[r2SCAN molecular dynamics] Si3N4 (amorphous, rearranged, with NH2 and NH), one impact of a neutral 25 eV H atom, incident along the normal, on a line that passes 1.12 Å from N 4.2 Å below the top and 0.41 Å from Si 5.2 Å below the top, slab at 0 K (remark: one trajectory, not a mean; a learned potential made the glass): closest-approach distance r_min of the projectile to any hydrogen atom = 1.54 Å, closest-approach distance r_min of the projectile to any nitrogen atom = 0.83 Å, closest-approach distance r_min of the projectile to any silicon atom = 0.78 Å, maximum recoil energy of any Si target atom = 1.75 eV, maximum recoil energy of any N target atom = 0.45 eV, maximum recoil energy of any H target atom = 0.16 eV